DFT results

formula, symmetry, method, optical constant k of the film at 248 nm, film RI at 248 nm
TaNiB2, Pnma, "r²SCAN, with independent particles", 2.22, 2.41